Simulation summary

According to PBE0-D3(BJ), gaseous MgCp(vinyl) has a shortest center-to-ligand Mg-C distance of 2.067 angstrom, a largest Mg-C separation between central Mg and a ligand C of 2.318 angstrom, an IAO net atomic charge on the central magnesium atom of 1.57 e and a net atomic charge of the central magnesium atom by Bader partitioning of 1.64 e.